First-principles data

Within r²SCAN, substitutional In on the Ir site (site 3 of 3) in Ir3Ru [C2/m, #12] (substituted fraction x = 1/24) is found to have a ΔE_sub of 0.51 eV.
Within r²SCAN, substitutional Sr on the Mg site in NiAs-type magnesium telluride (substituted fraction x = 1/24) is found to have a ΔE_sub of -1.34 eV.
Within r²SCAN, substitutional Pb on the Ga site (site 4 of 4) in ordered Ga0.5Al0.5As0.25Sb0.75 [Pm, #6] (substituted fraction x = 1/8) (remark: doubtful) is found to have a ΔE_sub of 1.34 eV.
Substitutional Sn on the Mg site in Au2Sc3Mg [Pmc21, #26] (substituted fraction x = 1/4) was studied in SevenNet-l3i5 (machine-learned potential), where its ΔE_sub equals -0.46 eV.